{"formula": "CaCu2O3", "sg": "Pmmn", "case": "Mg substituting for Cu, 1 in 16", "xc": "DFT-r2SCAN", "remark": "doubtful: the k-mesh, or the interpolation on it, may be too coarse", "lattice constant a [Å]": 4.072, "lattice constant b [Å]": 10.11, "lattice constant c [Å]": 3.517}
{"formula": "Fe₆Al₂B", "sg": "#189", "xc": "r2SCAN+rVV10", "density of states within about 0.4 eV of the Fermi level [states/eV per atom]": 0.493, "spin polarisation near the Fermi level [%]": -51.90, "largest spin moment on one atom [μB]": 2.658}
{"formula": "orthorhombic perovskite ScAlO₃", "case": "lutetium-on-scandium substitution, doped with 12.5% lutetium", "xc": "DFT-HSE06", "calculated widest gap near the Fermi level [eV]": 6.567, "calculated gap between filled and empty levels [eV]": 6.567}
{"formula": "Mn₂PtNi₅", "sg": "#55", "xc": "DFT-PBEsol", "lattice constant a [Å]": 5.069, "lattice constant b [Å]": 10.13, "lattice constant c [Å]": 3.566}